Computed values

cubic NbNi2Sn (space group Fm-3m), structure optimized with r2SCAN
functional: LAK
remark: the lattice has imaginary phonons at 295 K in one or more functionals
ρ₀λ figure of merit in the constant-mean-free-path approximation: 12.2 ×10⁻¹⁶ Ω m²